Computed values

| formula | case | method | remark | ground-state partial charge on C from Bader analysis [e] | atoms-in-molecules (AIM) charge on C with the core vacancy present and its charge counted [e] | adsorbate Bader electron gain in the core-hole state (overstates charge transfer) | difference between the highest and lowest initial-state C 1s shifts of like atoms [eV] |
|---|---|---|---|---|---|---|---|
| clean (111) surface of rhodium | C atom (in C5O5W; bonded to O and W; one of 2 alike) of the adsorbed product of the step W(CO)5* → W(CO)4* + CO* (earlier: W(CO)6 dissociates at its bond to CO), surface coverage 1.01 nm⁻² | r2SCAN on r2SCAN+rVV10 geometries | the product may have lower forms | 0.85 | 0.19 | 0.94 | 0.08 |